{"formula": "Ba1 Ca1 O6 Ti2", "sg": "P4mm", "xc": "MACE-MPA-0+D3(BJ) (machine-learned potential)", "GH [GPa]": 53.26, "polycrystalline Young's modulus (Hill) [GPa]": 140.0, "elastic stiffness coefficient c11 [GPa]": 318.3, "elastic stiffness coefficient c12 [GPa]": 84.44, "elastic stiffness coefficient c13 [GPa]": 81.46, "elastic stiffness coefficient c33 [GPa]": 122.8}
{"formula": "Fe2 Ni2 Pt1", "sg": "R-3m", "xc": "EAM (force field)", "bulk modulus B [GPa]": 159}
{"formula": "Hf1 Se1 Te1", "sg": "P-6m2", "case": "on the lattice of MoSeTe", "xc": "LDA", "electronic density of states near the Fermi level (within about 0.2 eV) [states/eV per atom]": 0.659}
{"formula": "Hf2 N4 Nb1 Ti1", "sg": "Pmmm", "case": "+1% biaxial strain in the (100) plane", "xc": "PET-OMat-S (machine-learned potential)", "V/N [Å^3/atom]": 11.2}
{"formula": "ordered MoS1.75Se0.25", "sg": "Cm", "case": "+1.6% biaxial strain in the (100) plane", "xc": "PBE+D3(BJ)", "E(ε) − E(0) [meV/atom]": 6.990, "mean in-plane normal stress in the tension-positive convention [GPa]": 4.123}
{"formula": "SnGeS2Se2", "case": "sheet, +2% uniaxial strain along a shortest lattice vector", "xc": "HSE06@PBE", "calculated energy band gap [eV]": 0.96}
{"formula": "Mn5 Nb5 Si6", "sg": "P31m", "xc": "PBE", "ΔHf [eV atom⁻¹]": -0.42}
{"formula": "YSc4N5", "sg": "Immm", "case": "+1.5% biaxial strain in the (001) plane", "xc": "PET-OMat-S (machine-learned potential)", "E(ε) − E(0) [meV/atom]": 7.080, "mean in-plane normal stress in the tension-positive convention [GPa]": 6.069}
{"formula": "Cd1 Mg1 O4 Zn2", "sg": "P3m1", "xc": "revPBE", "directionally averaged hole effective mass (harmonic mean) [mₑ]": 0.727}
{"formula": "cubic BaSnO3", "sg": "Pm-3m", "case": "started as P4mm", "xc": "PBE", "bulk modulus B [GPa]": 119, "experiment": "bulk modulus = 145.87 GPa (cubic, ceramic, 298 K, about 95% dense, derived from measured E and G)"}
{"formula": "AgCu5Sb2", "sg": "Amm2", "xc": "LAK", "electronic density of states near the Fermi level (within about 0.2 eV) [states/eV per atom]": 0.222}
{"formula": "Ge3 S1 Se3 Sn1", "sg": "Pmm2", "case": "-1.5% uniaxial strain along [001]", "xc": "PET-OMat-S (machine-learned potential)", "V/N [Å^3/atom]": 24.0}
{"formula": "manganese thiophosphate", "sg": "C2/m", "case": "+1.5% uniaxial strain along [010]", "xc": "PBE0", "magnetic moment [Bohr magnetons per atom]": 0.00}
{"formula": "MgGeN2", "sg": "P3m1", "case": "+0.8% biaxial strain in the (0001) plane", "xc": "PET-MAD-S 1.6 (machine-learned potential)", "V/N [Å^3/atom]": 12.1}
{"formula": "La3MnBr3", "sg": "Pm-3m", "xc": "PET-OMat-S (machine-learned potential)", "remark": "not the ground state; without LO-TO splitting", "highest Γ-point phonon frequency [1/cm]": 158}
{"formula": "N1 Ru2", "sg": "R-3m", "xc": "PBE", "calculated energy band gap [eV]": 0.00}
{"formula": "ordered Sn0.5Si0.5O2", "sg": "I-4", "xc": "SevenNet-0 (machine-learned potential)", "ΔHf [eV atom⁻¹]": -2.10}
{"formula": "Ruddlesden-Popper Sr2MoO4", "xc": "PBEsol", "ΔHf [eV atom⁻¹]": -2.62}
{"formula": "Co1 Ti1", "sg": "Pm-3m", "xc": "PBEsol", "remark": "without LO-TO splitting", "highest Γ-point phonon frequency [1/cm]": 235}
{"formula": "anatase titanium(IV) oxide", "case": "-3% biaxial strain in the (100) plane", "xc": "Buckingham (force field)", "lowest zone-center optical phonon frequency (negative if imaginary) [1/cm]": 218.3}
{"formula": "Al3 Mg1", "sg": "Cmmm", "xc": "r2SCAN", "electronic density of states near the Fermi level (within about 0.2 eV) [states/eV per atom]": 0.346}
{"formula": "Al1 Fe3 O6", "sg": "R3", "case": "-0.8% uniaxial strain along [0001]", "xc": "SevenNet-l3i5 (machine-learned potential)", "E(ε) − E(0) [meV/atom]": 0.457, "axial stress under uniaxial loading (tensile positive) [GPa]": -1.830}
{"formula": "Ge1 Mg2 N4 Si1", "sg": "Pc", "xc": "PBE", "unit-cell parameter a [Å]": 5.126, "lattice constant b [Å]": 5.429, "lattice constant c [Å]": 8.325, "mass density [g cm⁻³]": 3.729, "mean NN distance [Å]": 1.853, "β (conventional cell) [degrees]": 127.9}
{"formula": "Hf1 N4 Ti2 Zr1", "sg": "Cm", "case": "-1.5% uniaxial strain along [010]", "xc": "PBEsol", "unit-cell parameter a [Å]": 10.32, "lattice constant b [Å]": 3.052, "lattice constant c [Å]": 5.398, "mass density [g cm⁻³]": 8.362, "mean NN distance [Å]": 2.137, "d_min(N–first shell) [Å]": 2.104}